Calculated properties

Si-I, Cd on a lattice site, charge +1, spin 3/2, about Td symmetry, nucleus: Si with 4 Si at 2.35 to 2.36 Å, 5.97 Å from the atom with the most spin, mean of 12 alike by PBEsol on HSE06 geometries → local spin population from Voronoi analysis 0.034 electrons